- W3Zn2O8 (P213), temperature: 300, grain: 50: Boltzmann equation in PET-MAD, on a structure that the potential relaxed and DFT didn't mean phonon thermal conductivity κ_ph at 300 K from the Peierls-Boltzmann equation with a learned interatomic potential 6.55 W/(m K), largest eigenvalue of the κ_l tensor at 300 K (MLIP + BTE) 6.55 W/(m K), MLIP-BTE phonon thermal conductivity at 300 K, minimised over all directions 6.55 W/(m K), MLIP-based Boltzmann-transport lattice thermal conductivity anisotropy (highest/lowest direction) at 300 K 1.00, directionally averaged lattice thermal conductivity κ_L of the isotopically pure crystal at 300 K from the phonon BTE with an ML potential 6.59 W/(m K), phonon ⟨Γ/ω⟩ at 300 K (MLIP, BTE) 1.20 %